DFT results

Task: estimate the r2SCAN+rVV10 result for a Sr_Cd center in cubic Mg₃CdTe₄ (#215) (atomically ordered alloy) (remark: this charge state isn't settled).
Answer: nearest-neighbour Sr–Te distance, charge state +1 3.12 angstrom and Δr(Sr) from the lattice site, q = +1 0.32 angstrom